Computed values

formula  system  functional  remark  C_Q(¹⁷O) [MHz]
amorphous InGaZnO4 (cooled at 3 K/ps)  O atom (bonded to 3 In and 1 Ga at 1.97 to 2.31 Å), defect-free, quenched sample 2  HSE06 on r2SCAN geometries  such values missed their lab check; a learned potential made the glass  -2.37